monoclinic Ga3Fe7 (#12) / GGA-PBEsol / lowest optical-branch frequency at the BZ center (negative for an imaginary mode): 95.20 1/cm
CaSc4Zn5 (P4/mmm) / PET-OMat-S (machine-learned potential) / lowest optical-branch frequency at the BZ center (negative for an imaginary mode): 58.63 1/cm
triclinic In5ZnMg4 (#2) / PET-OMat-S (machine-learned potential) / lowest optical-branch frequency at the BZ center (negative for an imaginary mode): 32.80 1/cm
orthorhombic MnWTa2 (#51) / GGA-PBEsol / lowest optical-branch frequency at the BZ center (negative for an imaginary mode): 88.09 1/cm
Nb8W (I4/mmm) / PET-OMAD-S (machine-learned potential) / lowest optical-branch frequency at the BZ center (negative for an imaginary mode): 100.3 1/cm
trigonal La3As2S (#164) / PET-MAD-S 1.6 (machine-learned potential) / lowest optical-branch frequency at the BZ center (negative for an imaginary mode): 75.27 1/cm
Ni4Cu3Zn (I4/mmm) / PET-OMat-S (machine-learned potential) / lowest optical-branch frequency at the BZ center (negative for an imaginary mode): 104.4 1/cm
Y6BiSe5 (C2/m) / PET-OMat-S (machine-learned potential) / lowest optical-branch frequency at the BZ center (negative for an imaginary mode): 52.42 1/cm
monoclinic CuScSSe (#12) / GGA-PBEsol / lowest optical-branch frequency at the BZ center (negative for an imaginary mode): 84.73 1/cm
IrRh3Cu3 (P63/m) / PET-MAD-S 1.6 (machine-learned potential) / lowest optical-branch frequency at the BZ center (negative for an imaginary mode): 111.1 1/cm
Rh2ZnSn4 (R-3m) / PET-OMat-S (machine-learned potential) / lowest optical-branch frequency at the BZ center (negative for an imaginary mode): 50.53 1/cm
orthorhombic Ga5NiSc6 (#65) / PET-OMat-S (machine-learned potential) / lowest optical-branch frequency at the BZ center (negative for an imaginary mode): -56.81 1/cm
tetragonal NiCoLaP2 (#119) / PET-OMat-S (machine-learned potential) / lowest optical-branch frequency at the BZ center (negative for an imaginary mode): 111.0 1/cm
tetragonal MnYGe (#129) / GGA-PBEsol / lowest optical-branch frequency at the BZ center (negative for an imaginary mode): 111.9 1/cm
trigonal Sn6Cu4AuCo (#164) / GGA-PBEsol / lowest optical-branch frequency at the BZ center (negative for an imaginary mode): 46.78 1/cm
tetragonal Au4Ti3 (#139) / PET-OMat-S (machine-learned potential) / lowest optical-branch frequency at the BZ center (negative for an imaginary mode): 60.58 1/cm
Ru2RhCo3 (P3m1) / r²SCAN / lowest optical-branch frequency at the BZ center (negative for an imaginary mode): 71.66 1/cm
Co2Pt5Ni3 (C2/m) / r²SCAN / lowest optical-branch frequency at the BZ center (negative for an imaginary mode): 79.26 1/cm
tetragonal Ga5Hf2 (#127) / MACE-MPA-0 (machine-learned potential) / lowest optical-branch frequency at the BZ center (negative for an imaginary mode): 36.70 1/cm
tetragonal RhIr4Mo5 (#123) / PET-OMAD-S (machine-learned potential) / lowest optical-branch frequency at the BZ center (negative for an imaginary mode): 55.01 1/cm
tetragonal Sn4Ir (#125) / PET-OMAD-S (machine-learned potential) / lowest optical-branch frequency at the BZ center (negative for an imaginary mode): 36.55 1/cm
tetragonal InPt2La2 (#127) / PET-MAD-S 1.6 (machine-learned potential) / lowest optical-branch frequency at the BZ center (negative for an imaginary mode): 26.63 1/cm
PdAuIn2 (Fm-3m) / GGA-PBEsol / lowest optical-branch frequency at the BZ center (negative for an imaginary mode): 74.94 1/cm
LaAt3 (Cmcm) / PET-MAD-S 1.6+D3(BJ) (machine-learned potential) / lowest optical-branch frequency at the BZ center (negative for an imaginary mode): 28.27 1/cm